Calculated properties

r2SCAN+rVV10 run on C10H10O2S2 (P21) finished: electrons per atom (filled shells, S 3p) = 2.7, band centre from the valence band top (filled shells, S 3p) = -4.49 eV
r2SCAN+U run on tavorite-type iron fluorosulfate (P-1, no. 2) finished: electrons per atom (filled shells, F 2p) = 5.7, band centre from the valence band top (filled shells, F 2p) = -3.26 eV
r2SCAN+rVV10 run on Sr2P2Se6 (R-3) finished: electrons per atom (filled shells, P 3p) = 3.0, electrons per atom (filled shells, Se 4p) = 4.7, band centre from the valence band top (filled shells, Se 4p) = -1.86 eV
r2SCAN meta-GGA run on Ti5Nb2Rh (Fmm2) finished: electrons per atom (filled shells, Ti 3d) = 2.9, band centre from the Fermi level (filled shells, Ti 3d) = -1.37 eV, electrons per atom (filled shells, Nb 4d) = 4.6, band centre from the Fermi level (filled shells, Nb 4d) = -1.57 eV, electrons per atom (filled shells, Rh 4d) = 8.3, band centre from the Fermi level (filled shells, Rh 4d) = -2.90 eV
r2SCAN meta-GGA run on AuPt3Mg4 (R-3m, no. 166) finished: electrons per atom (filled shells, Pt 5d) = 9.4, band centre from the Fermi level (filled shells, Pt 5d) = -3.21 eV, electrons per atom (filled shells, Au 5d) = 9.8, band centre from the Fermi level (filled shells, Au 5d) = -5.24 eV
r2SCAN meta-GGA run on Li2AlCO7P (P2_1/m, no. 11) finished: electrons per atom (filled shells, O 2p) = 5.0, band centre from the valence band top (filled shells, O 2p) = -3.01 eV
r2SCAN meta-GGA run on Ga3Ni4Si (R3, no. 146) finished: electrons per atom (filled shells, Si 3p) = 2.9, band centre from the Fermi level (filled shells, Si 3p) = -5.03 eV
r2SCAN meta-GGA run on AmCm3Zr4O14 (R-3m, no. 166) finished: electrons per atom (filled shells, Cm 5f) = 7.1, band centre from the valence band top (filled shells, Cm 5f) = -2.19 eV, electrons per atom (filled shells, Zr 4d) = 1.7, band centre from the valence band top (filled shells, Zr 4d) = -4.82 eV, electrons per atom (filled shells, O 2p) = 4.9, band centre from the valence band top (filled shells, O 2p) = -3.82 eV
r2SCAN+rVV10 run on SnKCsTe2Se (P-1, no. 2) finished: electrons per atom (filled shells, Sn 5p) = 2.2, electrons per atom (filled shells, Te 5s) = 1.8, band centre from the valence band top (filled shells, Te 5s) = -10.13 eV, electrons per atom (filled shells, Te 5p) = 4.6, band centre from the valence band top (filled shells, Te 5p) = -1.39 eV, electrons per atom (filled shells, Se 4p) = 4.9
r2SCAN meta-GGA run on Fe8NbHf3 (R3m, no. 160) finished: electrons per atom (filled shells, Hf 5d) = 3.2, band centre from the Fermi level (filled shells, Hf 5d) = -2.51 eV, electrons per atom (filled shells, Nb 4d) = 4.3, band centre from the Fermi level (filled shells, Nb 4d) = -2.56 eV, electrons per atom (filled shells, Fe 3d) = 6.7, band centre from the Fermi level (filled shells, Fe 3d) = -2.62 eV
r2SCAN+U+rVV10 run on CuSb2F12 (copper(II) hexafluoroantimonate) (P-1, no. 2) finished: electrons per atom (filled shells, Cu 3d) = 9.0, band centre from the valence band top (filled shells, Cu 3d) = -2.68 eV, electrons per atom (filled shells, Sb 5s) = 0.6, band centre from the valence band top (filled shells, Sb 5s) = -7.57 eV, electrons per atom (filled shells, Sb 5p) = 0.8, band centre from the valence band top (filled shells, Sb 5p) = -4.14 eV
r2SCAN meta-GGA run on Pt2MnLa (R-3m, no. 166) finished: electrons per atom (filled shells, La 5d) = 2.1, band centre from the Fermi level (filled shells, La 5d) = -2.76 eV, electrons per atom (filled shells, La 4f) = 0.2, band centre from the Fermi level (filled shells, La 4f) = -2.26 eV, electrons per atom (filled shells, Mn 3d) = 5.4, band centre from the Fermi level (filled shells, Mn 3d) = -3.29 eV